Simulation summary

| compound | system | method | remark | result |
|---|---|---|---|---|
| Si(100)-(2×1) surface with every surface dimer terminated by one H per atom | etch step (*Si)SiF3 + HCl(g) → *SiH + SiClF3(g) (HCl breaking the last Si-Si back bond; once the site has reacted with 2 HF), simulation cell with a 1.18 nm² cross-section parallel to the surface | r2SCAN+rVV10 | other bonds change too; the product probably lies well above its usual form | zero-point correction to the reaction energy (from the separated reactants to the separated products) 0.06 eV |
| clean amorphous HfO2 surface | ligand transfer O* + PCl3 → O-PCl2* + Cl*, which hands Cl to a top Hf atom (originally bonded to 5 O), simulation cell with a 1.19 nm² cross-section parallel to the surface | r2SCAN+rVV10 | one patch of a glass that a learned potential made | zero-point correction to the reaction energy (from the separated reactants to the product) 0.04 eV |
| otherwise clean Si(001)-2×1, with its top layer of Ge | reaction CH(CH3)2* → H* + C3H6(g) (β-hydride elimination; the group's β H atom goes to a surface Ge atom that is two bonds from its site) at the two atoms of one dimer (Ge-CH(CH3)2 and Ge-H), calculated in a cell of 2.36 square nanometers | r2SCAN+rVV10 | a state with two lone dangling bonds may have a lower, spin-polarized form | zero-point correction to the reaction energy (to the separated products) -0.15 eV |
| otherwise uncovered Si(001)-2×1 surface, one C atom buried just below the reacting site | reaction Cl* + H* → HCl(g) (recombinative desorption) at the two atoms of one dimer (Si-Cl and Si-H), cell cross-section 2.36 nm² parallel to the surface | r2SCAN+rVV10 | - | zero-point correction to the reaction energy (to the separated products) -0.08 eV |